Computed values

At the PBEsol level, Si: silicon with 1 C and 1 Si added, in charge state +2, structure 996418 shows an E − E_initial of -0.44 eV.